Q: What does AM05 give for HfZr3CN3 (Amm2, orthorhombic) (-3.6% [001] uniaxial strain, lateral dimensions fixed)?
A: The computed Eg is 0.00 eV.

Q: What does DFT (PBE) give for MgGeN2 (R3m) (+1.5% biaxial strain in the (0001) plane) (remark: without LO-TO splitting)?
A: The highest optical phonon frequency at Γ is 761 cm⁻¹.